| compound | space group | system | theory | remark | net reaction energy per atom removed [eV] |
|---|---|---|---|---|---|
| HfF4(100) facet | - | reaction Hf* + 4 F* + 2 C2H6(g) → Hf vacancy + HfF2(C2H5)2(g) + 2 HF(g) at a top Hf atom (originally bonded to 6 F), periodic surface cell, 1.52 nm² in area | r²SCAN+rVV10 | this method missed its lab check on which materials etch | 8.50 |
| periodic bulk crystal of Al2O3 | R-3c | etch reaction 1/2 Al2O3(s) + 3 HCl(g) + NH3(g) → AlCl3(NH3)(g) + 1.5 H2O(g) | RPBE//r²SCAN+rVV10 | only r2SCAN+rVV10 has a lab check's verdict | -0.89 |
| a-HfO2 with 6.7 F/nm² | - | reaction Hf* + 4 F* + 2 HCl(g) → Hf vacancy + HfF2Cl2(g) + 2 HF(g) at a top Hf atom (originally bonded to 5 F and 1 O), periodic surface cell, 1.19 nm² in area | ωB97M-V//r²SCAN+rVV10 | r2SCAN+rVV10 missed its lab check on which materials etch; one patch of a glass that a learned potential made; the surface is metastable, as it has a lower form | 4.85 |
| periodic bulk crystal of AlF3 | R-3c | etch reaction AlF3(s) + CO(g) → AlF3(CO)(g) | r²SCAN+rVV10 | - | 2.69 |
| periodic bulk crystal of HfF4 | C2/c | etch reaction HfF4(s) + HI(g) → HfF3I(g) + HF(g) | HSE06-D3(BJ)//r²SCAN+rVV10 | only r2SCAN+rVV10 has a lab check's verdict | 2.60 |